Computed values

Task: estimate the DFT-HSE06 result for trigonal Hf$_2$Sn$_2$O (P$\bar{3}$m1, no. 164) (remark: without LO-TO splitting).
Answer: highest zone-center phonon frequency 377 cm⁻¹

Task: estimate the SevenNet-0 (machine-learned potential) result for trigonal ZrNbAlC (P$\bar{3}$m1, no. 164).
Answer: volume 16.1 Å³ per atom